Our DFT code and PySCF (cRPA) gives Cr³⁺-doped K<sub>2</sub>NaAlF<sub>6</sub> at 7 GPa an E(²E) of 1.546 eV, a Stokes shift (4T2) of 0.254 eV and an emission photon energy of 1.546 eV.

VASP and PySCF (embedded CASSCF) predicts that Rb2KAlF6:Cr³⁺ at 6 GPa has an E(²E) of 2.444 eV, a Stokes shift (4T2) of 0.275 eV and an emission photon energy of 1.774 eV.

embedded-cluster CASCI(3,5) on r2SCAN orbitals predicts that Cr³⁺-doped Cs<sub>2</sub>NaGaF<sub>6</sub> at 7 GPa has an E(²E) of 1.950 eV, an E<sub>abs</sub>(⁴T_2) of 1.838 eV and an emission photon energy of 1.503 eV.

embedded-cluster CASCI(3,5) on r2SCAN orbitals predicts that Mo³⁺-doped Cs<sub>2</sub>NaInBr<sub>6</sub> at 3 GPa has an E(²E) of 1.202 eV, an E<sub>abs</sub>(⁴T_2) of 2.513 eV, a Stokes shift (4T2) of 0.448 eV and an emission photon energy of 1.202 eV.